First-principles data

Calculations on intermetallic MgRh$_{4}$CoGa$_{2}$ (space group P4/mmm, no. 123) (+1.2% shear strain between [001] and [110]) with MACE-MPA-0 (machine-learned potential) yield an elastic strain energy of 0.635 meV/atom and a τ$_{shear}$ of 1.214 GPa.
Calculations on BiGaCl$_{6}$ (bismuth gallium chloride) (space group R$\bar{3}$, no. 148) (on the lattice of BiAlCl6) with HSE06 hybrid DFT yield a calculated bandgap of 3.60 eV.
Calculations on Ru$_{2}$NiSi$_{2}$ (ruthenium nickel silicide) (space group I4mm, no. 107) with v2-sregTM (remark: doubtful: the average over energy may be far from the value at the Fermi level itself, and can even change the other way) yield a density of states N(E) averaged over approximately E$_{F}$ ± 0.2 eV of 0.770 states/eV per atom.
With TASK, we obtain for Mg2SnGeP4 (space group I-4) a calculated smallest valence-to-conduction band gap at the same k-point of 2.563 eV.
With DFT (PBEsol), we obtain for α-lithium nitride (-1.2% biaxial strain in the (0001) plane) (remark: without LO-TO splitting) a highest phonon wavenumber at q = 0 (without LO–TO splitting) of 682 cm⁻¹.
With PBEsol+DMFT, we obtain for Ni5S (space group P-1) (on the lattice of Pd5S) a calculated bandgap of 0.00 eV.
Calculations on PdSnBiSb (palladium tin bismuth antimonide) (space group Pm, no. 6) with HSE06 hybrid DFT yield a calculated bandgap of 0.00 eV.
Calculations on Ca2ZrPt7P3 (space group I-4m2) with SevenNet-l3i5 (machine-learned potential) (remark: without LO-TO splitting) yield a highest phonon wavenumber at q = 0 (without LO–TO splitting) of 353 cm⁻¹.